Calculated properties

We ran LDA on orthorhombic nickel monosilicide (Pnma, No. 62) and found that its density of states within about 0.4 eV of the Fermi energy is 0.287 states/eV per atom.

We ran PBEsol on Zn substituting for Al in Ti6InAlC2 (P4/mmm) (1 in 4) and found that its density of states within about 0.4 eV of the Fermi energy is 0.654 states/eV per atom.

When Ge_As in AsIn3Sb2 (P-3m1, No. 164) (on 1 of 4 sublattice sites) is calculated with PBEsol (remark: doubtful), the density of states within about 0.4 eV of the Fermi energy is 0.499 states/eV per atom.

We ran r2SCAN+rVV10 on Sb_Nb in NbS3SeTa (P3m1, No. 156) (on 1 of 4 sublattice sites) and found that its density of states within about 0.4 eV of the Fermi energy is 0.500 states/eV per atom.

We ran PBE on Ga_Si in A15 trichromium silicide (12.5% Ga-doped) and found that its density of states within about 0.4 eV of the Fermi energy is 0.703 states/eV per atom.

When S4VW (Pmmn, No. 59) is calculated with LDA, the density of states within about 0.4 eV of the Fermi energy is 0.456 states/eV per atom.

We ran LDA on HfS2Te2W (P-6m2, No. 187) and found that its density of states within about 0.4 eV of the Fermi energy is 0.474 states/eV per atom.

We ran PBEsol on v_Si^0 (site 3 of 3) in C3GeSi3Sn (R3m, No. 160) (32-atom supercell) and found that its density of states within about 0.4 eV of the Fermi energy is 0.140 states/eV per atom.

When Sb_Ge in Ca2Ge2Sn (P4/mbm, No. 127) (25% Sb-doped) is calculated with rev-vdW-DF2, the density of states within about 0.4 eV of the Fermi energy is 0.368 states/eV per atom.

When v_Ga^0 (4-fold site) in Al2Ga2PtZn (R3m, No. 160) (24-atom supercell) is calculated with PBEsol, the density of states within about 0.4 eV of the Fermi energy is 0.367 states/eV per atom.

We ran PBE on rhombohedral BiFeO3 (R3c) (remark: not the ground state; doubtful) and found that its density of states within about 0.4 eV of the Fermi energy is 0.489 states/eV per atom and its degree of spin polarisation around EF is -38.88 %.

When W substituting for Zr in HfZr2TiN4 (P4/mmm) (25% W) is calculated with RPBE, the density of states within about 0.4 eV of the Fermi energy is 0.369 states/eV per atom.

When Sb_Te in Se4Te2Ti3 (P-3m1, No. 164) (on 1 of 8 sublattice sites) is calculated with r2SCAN+rVV10, the density of states within about 0.4 eV of the Fermi energy is 0.369 states/eV per atom.

We ran PBEsol on B substituting for N (site 1 of 3) in Hf4N3 (R3m) (8.33% B) (remark: doubtful: the average over energy may be far from the value at the Fermi level itself, and can even change the other way) and found that its density of states within about 0.4 eV of the Fermi energy is 0.446 states/eV per atom.

We ran PBEsol on Fe2Ni3Zn (P4/mmm, No. 123) and found that its density of states within about 0.4 eV of the Fermi energy is 0.702 states/eV per atom, its degree of spin polarisation around EF is -29.81 % and its largest atomic spin magnetic moment is 2.606 Bohr magnetons.

When In_Ge in GeSiW (I4mm, No. 107) (on 1 of 9 sublattice sites) is calculated with PBE, the density of states within about 0.4 eV of the Fermi energy is 0.220 states/eV per atom.